{"compound": "aminated m-HfO2(001) slab carrying bridge-bonded NH2 (3.8 nm⁻²) and bridge-bonded OH (3.8 nm⁻²)", "system": "reaction MoO2Cl2 → MoO2Cl(H)* + Cl* (addition of the surface's O-H to its oxo ligand, with what it took from the surface in brackets, in which further bonds part too), 1.06 nm² cell, gas at 10 Pa", "method": "transition-state theory on optB88-vdW//r2SCAN+rVV10", "remark": "r2SCAN+rVV10 missed its lab check on sticking probabilities; a lower path may exist; other bonds change too; the product can fall back, so it assumes a further step that takes 1 s; the saddle may be that of another motion; the slab has a lower form; with estimated vibrations", "log10 of the net rate per site in s⁻¹ at 150 °C, for this reaction in the absence of competing ones": -1.4, "log10 of the net rate per site in s⁻¹ at 250 °C, for this reaction in the absence of competing ones": -1.2, "log10 of the net rate per site in s⁻¹ at 350 °C, for this reaction in the absence of competing ones": -2.1, "log10 of the net rate per site in s⁻¹ at 450 °C, for this reaction in the absence of competing ones": -3.7}